DFT results

compound & space group & system & method & calculated bandgap energy [eV] \\
\hline
CaPbO3 & #148 & cell parameters taken from CaSnO3 & HSE06 & 3.44 \\